Calculated properties

When the (10-10) surface of K2HfH6 (space group P-62m) (10.9 Å film) is calculated with GGA-PBEsol, the ionization potential is 4.0 eV.
When the AgLaSSrTe2(010) surface (space group Cmcm, No. 63) (thickness t = 7.2 Å) is calculated with WC, the ionization potential is 4.0 eV.
We ran r²SCAN on the CF2N2Sr2(11-20) surface (space group P-3m1, No. 164) (thickness t = 4.0 Å) and found that its ionization potential is 4.7 eV.
When the (100) surface of NbSiC2 (space group Pmn21) (6.3 Å film) is calculated with r²SCAN, the ionization potential is 4.3 eV.
When the N2OZr2(101) surface (space group I4/mmm, No. 139) (thickness t = 7.5 Å) is calculated with DFT-LDA, the ionization potential is 5.3 eV.
When the (010) surface of Ca2ZrSnS6 (space group P21/c) (7.0 Å film) is calculated with r²SCAN, the ionization potential is 6.1 eV.
We ran HSE12s on the Ca5MnP4(010) surface (space group Cm, No. 8) (thickness t = 4.0 Å) (remark: not the ground state) and found that its ionization potential is 3.7 eV.
We ran r²SCAN+D3(BJ)-ATM on the ordered Mg0.2Cd0.4Zn0.4Se(11-20) surface (space group R3m, No. 160) (thickness t = 6.2 Å) and found that its ionization potential is 5.9 eV.
We ran GAM on the (010) surface of Ca2MgWO6 (space group P21/c) (5.6 Å film) and found that its ionization potential is 4.9 eV.
When a sheet of AsP5 is calculated with BEEF-vdW (remark: doubtful), the ionization potential is 5.4 eV.
When neutral antisite sulfur on the tungsten sublattice (SW) (6-fold site) in a sheet of STeW (36-atom simulation cell) is calculated with optB86b-vdW, the ionization potential is 4.9 eV.
We ran BEEF-vdW on the Bi2Ca2SSr2(100) surface (space group I4/mmm, No. 139) (thickness t = 5.2 Å) and found that its ionization potential is 3.7 eV.
When the Na2NbO4Tl(100) surface (space group I-42m, No. 121) (thickness t = 5.9 Å) is calculated with HSE, the ionization potential is 6.9 eV.
We ran r²SCAN+D4 on the AlCsSe2(110) surface (space group Ama2, No. 40) (thickness t = 11.0 Å) (remark: doubtful: the cells may differ in a second way, such as a distortion that only some of them made, so their differences needn't come from the stated change) and found that its ionization potential is 5.3 eV.
When the BiGaHf2Ni2(010) surface (space group I-42d, No. 122) (thickness t = 8.5 Å) is calculated with r²SCAN, the ionization potential is 4.0 eV.
When the BaLaNO(11-20) surface (space group R3m, No. 160) (thickness t = 9.4 Å) is calculated with HSE, the ionization potential is 2.6 eV.